DFT results

SbAlF₆ (space group R3̄, No. 148) by vdW-DF2 -> volume per atom 14.0 Å^3/atom
ordered Zn₀.₇₅Cd₀.₂₅At₂ (space group P3̄m1, No. 164) by HSE06+D3 -> volume per atom 36.5 Å^3/atom
PdSe₂F (space group C222₁, No. 20), +2% uniaxial strain parallel to [100] by hybrid DFT (HSE06) -> volume per atom 19.2 Å^3/atom
As2OSeS (space group P1), -1.6% biaxial strain in the (010) plane by DFT (LDA) (remark: doubtful: it relaxed to a cell whose proportions differ from the given one's by over 8%) -> volume per atom 18.4 Å^3/atom
SrZn₂Cl₂F₄ (space group Cm, No. 8) by r2SCAN+D4 -> volume per atom 17.0 Å^3/atom
MoRh2 (space group Immm) by DFT (r2SCAN) -> volume per atom 14.2 Å^3/atom
W₂SiP (space group P4mm, No. 99) by r2SCAN+D3(BJ)-ATM -> volume per atom 13.8 Å^3/atom
In₂AlP₂As (space group P3m1, No. 156), (0001) in-plane biaxial strain of -3% by PET-MAD-S 1.6 (machine-learned potential) -> volume per atom 23.7 Å^3/atom
Mo₂NbSi₂ (space group P4/mbm, No. 127) by DFT-PBEsol -> volume per atom 14.6 Å^3/atom
NbW2C (space group Cmcm) by DFT-PBEsol -> volume per atom 13.2 Å^3/atom
PbGe3Si (space group Imm2), +1.5% uniaxial strain along [010] by DFT (r2SCAN) -> volume per atom 25.6 Å^3/atom
GeSi₅C₆ (space group C222, No. 21) by GFN1-xTB (tight binding) -> volume per atom 11.4 Å^3/atom